First-principles data

Compound & Symmetry & Case & Functional & Remark & Result & expt. \\
\hline
LuTiNb₂₆V₂₆C₅₄ & P3̄m1, trigonal & - & PBEsol & - & magnetization M 0.00 Bohr magnetons per atom & - \\
ZnAlCrSe₄ & Imma, orthorhombic & - & r²SCAN & - & magnetization M 0.00 Bohr magnetons per atom & - \\
GdAg₈Hg₁₅ZnB₇Se₃₂ & P1, triclinic & - & r2SCAN+rVV10 & - & formation energy -0.24 eV atom⁻¹ & - \\
Li2BiNbO6 & R3 & - & r²SCAN & - & cell volume per atom 11.0 Å^3/atom & - \\
Tl₂In₂SiS₆ & I4/mcm, tetragonal & - & HSE06 & - & calculated E_gap 2.52 eV & - \\
CsZr12Si12Te8Se4I & Cmmm & - & r2SCAN+rVV10 & - & cell volume per atom 22.5 Å^3/atom & - \\
Bi₅AlTiSi₅O₂₁ & P1, triclinic & spin polarisation off & B3LYP & - & cell volume per atom 13.8 Å^3/atom & - \\
K₁₁Zn₈InF₂₈ & C2/m, monoclinic & - & r2SCAN+rVV10 & - & formation energy -2.83 eV atom⁻¹ & - \\
Ca₃PbS₄ & I4̄3m, cubic & - & HSE06 & - & calculated minimum direct band gap 3.61 eV; calculated band gap with SOC 3.04 eV & - \\
LuIn₃O₆ & R3̄, rhombohedral & - & HSE06 & - & calculated minimum direct band gap 3.41 eV; calculated band gap with SOC 3.39 eV & - \\
GdBi5Ge6Te15 & P31m & - & r2SCAN+rVV10 & - & density ρ 7.00 g/cm^3; energy above the lowest-energy combination of other phases 45 meV atom⁻¹; cohesive energy per atom 3.20 eV atom⁻¹ & - \\
LaSi₂ & P6/mmm, hexagonal & - & r2SCAN+rVV10 & - & density ρ 5.02 g/cm^3; energy above the lowest-energy combination of other phases 32 meV atom⁻¹; cohesive energy per atom 5.32 eV atom⁻¹; DOS(EF) 0.69 per eV per atom & LaSi2 (tetragonal, ThSi2 type, I41/amd): density 5 g/cm³ \\
Mn5CoN2 & Cmmm & (010) surface & r²SCAN & - & surface energy per unit area 0.81 J m⁻² & - \\
Ni₃Ge₂Si & P2₁/c, monoclinic & - & r²SCAN & - & energy above the lowest-energy combination of other phases 29 meV atom⁻¹; DOS(EF) 0.27 per eV per atom & - \\
PbV2O7 & Pa-3 & - & r²SCAN & - & formation energy -2.00 eV atom⁻¹ & - \\
ScCu₂Si₂ & I4/mmm, tetragonal & - & r²SCAN & - & calculated E_gap 0.00 eV & - \\
Ti₅Nb₄Pt₆B₁₈ & P6̄m2, hexagonal & - & r²SCAN & - & formation energy -0.75 eV atom⁻¹ & - \\
MnAuHg & P4mm, tetragonal & (110) face, slab: large & RPBE & - & DFT-RPBE adsorption energy E_ads of O -0.15 eV & - \\
KAlTe₂ & I4̄2d, tetragonal & - & r2SCAN+rVV10 & - & magnetization M 0.00 Bohr magnetons per atom & - \\
BeMoN₂ & R3m, rhombohedral & - & r²SCAN & - & density ρ 6.28 g/cm^3; energy above the lowest-energy combination of other phases -76 meV atom⁻¹; cohesive energy per atom 5.66 eV atom⁻¹ & - \\
Y₂Os₃Ir & R3̄m, rhombohedral & - & r²SCAN & - & compression modulus 219 GPa & - \\
Tl₂TeO₃ & P1̄, triclinic & - & HSE06 & - & calculated E_gap 3.14 eV & - \\
Ca2YRe2Co2Si4 & I-4m2 & - & r²SCAN & - & density ρ 6.45 g/cm^3; cohesive energy per atom 5.15 eV atom⁻¹; DOS(EF) 0.577 per eV per atom & - \\
Ba₃SnSeS₃ & R3m, rhombohedral & (112̄0) face & r²SCAN & - & surface energy per unit area 0.39 J m⁻² & - \\
Ca₂AgTaO₆ & P2₁/m, monoclinic & - & HSE06 & - & calculated E_gap 1.67 eV & - \\
K₂BaO₂ & R3̄m, rhombohedral & - & r2SCAN+D4 & - & compression modulus 13 GPa & - \\
SnSi9 & Imm2 & (001) surface & r²SCAN & may be polar & surface energy per unit area 1.40 J m⁻² & - \\
monoclinic In₂Ge₂O₇ & - & - & r²SCAN & - & formation energy -1.82 eV atom⁻¹ & - \\
Sc₄Se₃SCl₄ & Cmm2, orthorhombic & - & r2SCAN+D4 & - & compression modulus 29 GPa & - \\
Ca7Nb2O12 & R32 & (11-23) surface & r²SCAN & - & surface energy per unit area 1.14 J m⁻² & - \\
Mn₄CoPb₂ & I4/mcm, tetragonal & - & r²SCAN & - & compression modulus 57 GPa & - \\
Sn₂GeO₆ & Pbcn, orthorhombic & - & r2SCAN+rVV10 & - & density ρ 6.90 g/cm^3; energy above the lowest-energy combination of other phases 45 meV atom⁻¹; cohesive energy per atom 4.97 eV atom⁻¹ & - \\